When potassium cobalt oxide (KCoO₂) [P4/nmm] is calculated with r²SCAN+U, the bulk modulus is 76 GPa.
When pyrite-type palladium diarsenide is calculated with r2SCAN, the bulk modulus is 122 GPa.
When Sr4Cr5O9 [Cmmm] is calculated with r²SCAN+rVV10, the bulk modulus is 120 GPa.
We ran r2SCAN on T′-Eu₂CuO₄ and found that its bulk modulus is 149 GPa.
When molybdenum platinum boride (Mo₅PtB₂) [I4/mcm] is calculated with PBE, the bulk modulus is 272 GPa.
We ran r2SCAN on intermetallic CoNiBe₂ [P4/mmm] and found that its bulk modulus is 208 GPa.
We ran r2SCAN on intermetallic Y₄Ir₇Ga₆ [Im-3m] (spin polarisation off) and found that its bulk modulus is 157 GPa.
We ran r2SCAN on HfW2O6 [P42/mnm] and found that its bulk modulus is 249 GPa.